Within GGA-PBEsol, SbVO4 (space group I41/amd) is found to have a formation energy of -1.92 eV atom⁻¹. Within WC, SrBeSbH (space group P3m1) (remark: doubtful: it includes the strain energy of another functional's geometry) is found to have a formation energy of -0.64 eV atom⁻¹. Pd3Ni3GeSi2 (space group P-6) was studied in LAK, where its formation energy equals -0.45 eV atom⁻¹. InB4N2As3 (space group R3m) was studied in r²SCAN, where its formation energy equals 0.10 eV atom⁻¹. Within r²SCAN, Hf3C2F (space group P-3m1) is found to have a formation energy of -1.38 eV atom⁻¹. W2CoCu (space group Pmm2) was studied in r²SCAN, where its formation energy equals 0.30 eV atom⁻¹. Within r²SCAN, Ti3Ta2NbMn3Ru3 (space group Cmm2) is found to have a formation energy of -0.43 eV atom⁻¹. Within PET-OMat-S (machine-learned potential), PtNiGe2 (space group Pmc21) is found to have a formation energy of -0.38 eV atom⁻¹. Sn3Pb3Si4Ge2 (space group Cm) was studied in vdW-DF2 (remark: doubtful: it includes the strain energy of another functional's geometry), where its formation energy equals 0.29 eV atom⁻¹. Ti8Si5C (space group I-4) was studied in optB88-vdW (remark: doubtful: it includes the strain energy of another functional's geometry), where its formation energy equals -0.59 eV atom⁻¹. Within r²SCAN, CoRh2Pt (space group I-4m2) is found to have a formation energy of -0.05 eV atom⁻¹. KLi2VO4 (space group I-42m) was studied in MS2, where its formation energy equals -2.36 eV atom⁻¹. Sr2Ag2Se3 (space group C2/m) was studied in r²SCAN, where its formation energy equals -1.37 eV atom⁻¹. Ni2Ag2SnSb (space group P4mm) was studied in r²SCAN, where its formation energy equals 0.08 eV atom⁻¹. Within rSCAN, BaCaSi4 (space group P-3m1) (remark: doubtful: it includes the strain energy of another functional's geometry) is found to have a formation energy of -0.38 eV atom⁻¹. Sr3AlO (space group Pm-3m) was studied in r²SCAN, where its formation energy equals -1.27 eV atom⁻¹. B7N6P (space group R3m) was studied in rSCAN (remark: doubtful: it includes the strain energy of another functional's geometry), where its formation energy equals -0.97 eV atom⁻¹. SnGeSi (space group P-3m1) was studied in GGA-PBEsol, where its formation energy equals 0.09 eV atom⁻¹. InHOS (space group P21/m) was studied in GGA-PBEsol, where its formation energy equals -1.02 eV atom⁻¹. Within r²SCAN, ScTiAu2 (space group Pmma) (remark: doubtful: it includes the strain energy of another functional's geometry) is found to have a formation energy of -0.62 eV atom⁻¹. Within MACE-MPA-0 (machine-learned potential), Ga2B4As3Bi3 (space group P3m1) is found to have a formation energy of 0.34 eV atom⁻¹. Within r²SCAN, MgPt6Al (space group P4/mmm) is found to have a formation energy of -0.67 eV atom⁻¹. MgLaPd2Al (space group I-4m2) was studied in HSE, where its formation energy equals -0.85 eV atom⁻¹. Within r²SCAN+rVV10, Fe8Co2SnSi (space group I4/mmm) (remark: doubtful: it includes the strain energy of another functional's geometry) is found to have a formation energy of 0.02 eV atom⁻¹.